AlNa$_3$P$_2$ (No. 72) by DD-r2SCANH → E$_g$^dir − E$_g$ (DD-r2SCANH) 0.25 eV